Computed values

Compound, Space group, Case, Method, Remark, Result
CuSrSbF, #129, -, MS-PBEl, -, formation energy from the elements -1.67 eV atom⁻¹
calcium niobium nitride (Ca2NbN3), #15, -, r²SCAN, -, cell volume per atom 15.4 Å³/atom
Zr3MoPd2Si3, Amm2, -, PBEsol, -, lowest zone-center optical phonon frequency (negative if imaginary) 116.1 cm⁻¹
V2NP, #194, -, PBEsol, -, formation energy from the elements -1.04 eV atom⁻¹
ordered PtS0.5Se0.5, #115, "-3% uniaxial strain along [110], other dimensions held", PBEsol, -, strain-induced change in total energy 8.333 meV atom⁻¹; uniaxial stress σ (positive in tension) -4.121 GPa
NiCoPd2Ca2P4, #21, -, BEEF-vdW, -, cell volume per atom 15.8 Å³/atom
Sn2Pb3S3Se2, #160, at 2 GPa, HSE06, -, calculated bandgap 0.23 eV
HfPdZn4, P4/mmm, -, HSE12, -, electronic density of states near the Fermi level (within about 0.2 eV) 0.372 states/eV per atom
Ni2Al intermetallic, #227, on the lattice of Ni2In, PBEsol, -, net spin moment 0.00 μ_B/atom
RuAg4 intermetallic, #166, on the lattice of RuPt4, HSE06, -, calculated bandgap 0.00 eV
indium scandium aluminum arsenide (In2ScAlAs4), #160, -, LDA, -, average electron effective mass 0.07 m0
ordered RbBaAs0.5Sb0.5, #99, -, PBEsol, -, formation energy from the elements -0.71 eV atom⁻¹
SnCdLi2Te2Se2, #42, -, MACE-MPA-0 (machine-learned potential), -, formation energy from the elements -0.69 eV atom⁻¹
RbF2, I4/mmm, on the lattice of CsF2, PBEsol, -, lowest zone-center optical phonon frequency (negative if imaginary) 57.30 cm⁻¹
ThLaN2I, #11, -, MACE-MPA-0 (machine-learned potential), -, lowest zone-center optical phonon frequency (negative if imaginary) 39.12 cm⁻¹
TiPt3S3Se5, Pm, on the lattice of ZrPt3S3Se5, rVV10, -, lowest zone-center optical phonon frequency (negative if imaginary) -44.12 cm⁻¹
Ti2MoVN4, P3m1, on the lattice of Cr2MoVN4, LAK, -, electronic density of states near the Fermi level (within about 0.2 eV) 0.622 states/eV per atom
Fe4CoNiB4, C2/m, -, PBEsol, -, cell volume per atom 8.4 Å³/atom
CaIn2SnO6, R3, at 3 GPa, PBEsol, without LO-TO splitting, highest phonon wavenumber at q = 0 (without LO–TO splitting) 611 cm⁻¹
Hg4MgZnSe4Te2, C222, -, PET-MAD-S 1.6 (machine-learned potential), -, "arithmetic mean of the Voigt and Reuss shear moduli 15.80 GPa; modulus of elasticity (Hill average) 42.50 GPa; highest Γ-point phonon frequency of the simulation cell 271.9 cm⁻¹; energy of mixing ΔE_mix (reference states: Hg2ZnSe2Te and Hg2MgSe2Te, both in space group I-4m2) -0.184 meV atom⁻¹; Poisson's ratio (Voigt–Reuss–Hill average) 0.345; longitudinal acoustic velocity (polycrystalline average) 3.128 km/s"
PdP2, C2/c, -2.4% uniaxial strain along [001], LDA, -, calculated lowest direct bandgap 0.726 eV
Zn2La2AsSbO2, #99, -, PBEsol, -, formation energy from the elements -1.83 eV atom⁻¹
WTaSe3S, #6, -0.75% biaxial strain in the (001) plane, rMS-RPBEl, -, electronic density of states near the Fermi level (within about 0.2 eV) 0.492 states/eV per atom
Rb2P3N3, Fmmm, -, r2SCAN+D3(BJ)-ATM, doubtful: the cell and its end members may not have kept one structure, "energy of mixing ΔE_mix (reference states: RbN3 and RbP3, both in space group I4/mcm) 134.6 meV atom⁻¹"
SbAsN6, #146, +1.5% uniaxial strain along [11-20], PBEsol, doubtful, static k value 16.0
K6B2Sb3As, #1, -, r²SCAN, -, D_calc 2.710 g/cm³; average distance from each atom to its closest neighbor 2.620 Å; lattice parameter along the a axis 6.915 Å; cell length b 6.951 Å; cell parameter along the c axis 9.624 Å; average Sb nearest-neighbor distance 2.083 Å
WPt2Cu, P4/mmm, -0.75% biaxial strain in the (100) plane, EAM (force field), -, strain-induced change in total energy 1.544 meV atom⁻¹; average of the two in-plane principal stresses (tension taken as positive) -2.247 GPa
lithium aluminum iodide (LiAlI4), #82, -0.5% biaxial strain in the (100) plane, WC, -, strain-induced change in total energy 0.080 meV atom⁻¹; average of the two in-plane principal stresses (tension taken as positive) -0.059 GPa
Al3Cu2 intermetallic, #139, at 4 GPa, PBEsol, -, electronic density of states near the Fermi level (within about 0.2 eV) 0.334 states/eV per atom
ordered Si1.75Ge1.25P4, #1, -, WC, doubtful: it includes the strain energy of another functional's geometry, "energy of mixing ΔE_mix (reference states: Si3P4 and Ge3P4, both in space group P31c) 1.819 meV atom⁻¹"
hafnium tin selenide (Hf2SnSe6), #164, +1% biaxial strain in the (0001) plane, HSE06+D3, -, lowest zone-center optical phonon frequency (negative if imaginary) 14.33 cm⁻¹
ordered In0.75Al0.25P0.5Sb0.5, #6, -, HSE06, -, cell volume per atom 28.4 Å³/atom